DFT results

L12 Ni$_{3}$Mn by r2SCAN -> lowest ω$_{opt}$(Γ) (< 0 if imaginary) 215.9 cm^-1
trigonal MgZn$_{2}$O$_{3}$ (P$\bar{3}$m1, No. 164) by mBEEF -> volume 10 A^3/atom
tetragonal Ta$_{2}$Tl (I4/mmm, No. 139) by HISS -> lowest ω$_{opt}$(Γ) (< 0 if imaginary) 116.0 cm^-1
BaPd2Zn (R-3m) by r2SCAN -> electrical resistivity at 300 K 13 μΩ cm
Hf2Nb3V3S12 (P1) by PBEsol -> VRH shear modulus G 42.24 GPa, aggregate Young's modulus Y (VRH) 103.7 GPa, largest normal-mode wavenumber at the simulation cell's Brillouin-zone center 435.2 cm^-1, HfNb$_{3}$S$_{6}$–HfV$_{3}$S$_{6}$ mixing energy (R$\bar{3}$ endmembers as reference) 7.676 meV/atom, Poisson's ratio (Hill) 0.228, v$_{L}$ (polycrystal) 4.880 km/s
tetragonal RuSi$_{2}$ (P4/mmm, No. 123) by r2SCAN -> formation energy -0.4 eV atom⁻¹ [experiment: RuSi2 (phase not stated): formation enthalpy = -16 kcal/mol (298 K)]
tetragonal Na$_{2}$YGaS$_{4}$ (I$\bar{4}$, No. 82) by PBEsol (remark: doubtful: it relaxed to a cell whose proportions differ from the given one's by over 8%) -> electron band mass 0.82 m0
tetragonal Ag$_{2}$ZnPbS$_{4}$ (I$\bar{4}$, No. 82) by SOGGA (remark: doubtful: differences from other cells or methods may come from unequal k-meshes, smearings or other settings) -> lowest ω$_{opt}$(Γ) (< 0 if imaginary) 27.48 cm^-1